Computed values

1. La3Au3Bi2SbH3 (R3): PET-OMAD-S (machine-learned potential) cell volume per atom 20.9 Å^3/atom